When Bi6Cu5O12 [P-1] is calculated with PBEsol, the theoretical VBM–CBM gap is 0.71 eV. We ran r2SCAN on Li9N30Ti20 [C2] and found that its magnetic moment is 0.00 Bohr magnetons per atom. In experiments on Bi2O3 (β (tetragonal)), the Young's modulus is 90 GPa (490 nm film on fused quartz, (021) oriented, nanoindentation). We ran r2SCAN on bismuth oxide [R-3] and found that its shear modulus is 16 GPa and its Young's modulus (Y) is 41 GPa. We ran r2SCAN on NaO4RbSm2 [P63/mmc] (remark: 4f moments left out) and found that its magnetic moment is 0.00 Bohr magnetons per atom. We ran r2SCAN on Ir2ScSi2 [I4/mmm] and found that its density is 10.33 g/cc, its decomposition energy (negative if stable) is -4 meV/atom, its energy of cohesion is 6.58 eV per atom and its electronic density of states at the Fermi level N(E_F) is 0.38 per eV per atom. We ran r2SCAN on SiTe2Yb4 [I-42d] and found that its shear modulus is 29 GPa and its Young's modulus (Y) is 71 GPa. We ran r2SCAN on PtV2 [Cmcm] and found that its theoretical VBM–CBM gap is 0.00 eV. When ordered Hf0.5Ti0.5Ga2 [I-4m2] is calculated with r2SCAN, the density is 8.58 g/cc, the decomposition energy (negative if stable) is 6 meV/atom, the energy of cohesion is 4.22 eV per atom and the electronic density of states at the Fermi level N(E_F) is 0.29 per eV per atom. We ran r2SCAN on Ag4CaO12W3 [P2/c] and found that its formation energy from the elements is -1.83 eV per atom. We ran r2SCAN on Ca2OSe [Pmmm] and found that its density is 3.60 g/cc, its decomposition energy (negative if stable) is 109 meV/atom and its energy of cohesion is 5.05 eV per atom. When CdZnAsCl [Pna21] is calculated with r2SCAN, the mean atomic volume is 26.0 Å³/atom. When Bi2TeS2 [P321] (scheme: MBD-FI, parts: layers) is calculated with HSE06+TS, the exfoliation energy from HSE06 with the Tkatchenko–Scheffler correction is 12.1 meV/Å². When AlBeO4V [Pnma] is calculated with r2SCAN, the formation energy from the elements is -2.94 eV per atom. When the (112) surface of Y3AlO6 [P21/c] is calculated with G₀W₀@r²SCAN, with the vacuum from r²SCAN, the EA (G0W0, most stable surface) is 0.54 eV and the ionisation potential of the most stable crystal face from one-shot GW is 7.86 eV. When CoGe2Pr [Cmcm] is calculated with r2SCAN (remark: 4f moments left out), the largest local moment is 0.78 Bohr magnetons, the spontaneous magnetization is 0.00 T, the absolute DOS spin polarization at E_F is 0.00 % and the energy advantage of parallel spin alignment over the best alternative arrangement is -8 meV per magnetic atom. We ran r2SCAN on interstitial H in OsBeSi [Pnma] and found that its H–host binding energy for a single guest atom is -1.53 eV, its lattice volume expansion due to a single hydrogen interstitial is 3.6 Å^3 and its Δμ_tot of the cell upon incorporation of a single H atom is 0.00 Bohr magnetons. When CrTi(BO3)2 [R-3] is calculated with r²SCAN+U, the bulk modulus B_0 is 202 GPa. We ran r2SCAN on Ta2Co3Be [P63/mmc] and found that its largest local moment is 0.89 Bohr magnetons, its spontaneous magnetization is 0.00 T, its absolute DOS spin polarization at E_F is 0.00 % and its energy advantage of parallel spin alignment over the best alternative arrangement is -11 meV per magnetic atom. We ran r2SCAN on melanothallite (Cl2Cu2O) and found that its shear modulus is 13 GPa and its Young's modulus (Y) is 36 GPa. We ran r²SCAN+rVV10 on Cu2S4SrTi [Ama2] and found that its magnetic moment is 0.00 Bohr magnetons per atom. When substitutional fluorine on the sulfur site in In2Mg2S4Se [P-3m1] is calculated with the study of a defect in HSE06 (with r²SCAN+rVV10's lattice and size correction), the HSE06 defect acceptor level above the VBM is 0.93 eV, the min(E_T − E_V, E_C − E_T) for the deepest defect level in HSE06 is 0.47 eV and the E_C − E_D for F (HSE06) is 0.47 eV. We ran rev-vdW-DF2 on YAsS3 [Cmc21] and found that its magnetic moment is 0.00 Bohr magnetons per atom. We ran PBEsol on Cu24Ge7Se [Imm2] and found that its bulk modulus B_0 is 145 GPa. We ran r²SCAN+rVV10 on the (100) BaLu2S4 surface [Pnma] and found that its ionization energy is 3.59 eV. When the (21-30) Si4Th5 surface [P6/mmm] is calculated with r2SCAN, the surface energy γ is 1.46 J/m^2. We ran r2SCAN on Ca2HfO6Ti [P21/c] and found that its formation energy from the elements is -3.54 eV per atom. We ran r2SCAN on the (001) surface of Zr4BN2 [Cmcm] and found that its work function Φ is 3.52 eV. When FHfN [P4/mmm] is calculated with r²SCAN+rVV10, the bulk modulus B_0 is 209 GPa. When the (20-25) AgAu3O8Sc4 surface [R-3m] is calculated with PBEsol, the surface energy γ is 1.06 J/m^2. When substitutional aluminum on the titanium site in F2O9Pb2Ti4 [C2/m] is calculated with the study of a defect (r²SCAN, along one configuration coordinate), the HR factor of the defect is 21.0. We ran r2SCAN on Co15Ni2Pb [P4/nmm] and found that its largest local moment is 2.01 Bohr magnetons, its spontaneous magnetization is 1.55 T, its absolute DOS spin polarization at E_F is 56 % and its energy advantage of parallel spin alignment over the best alternative arrangement is 25 meV per magnetic atom. When N5Y6 [C2/m] is calculated with r²SCAN+rVV10, the mean atomic volume is 16.1 Å³/atom.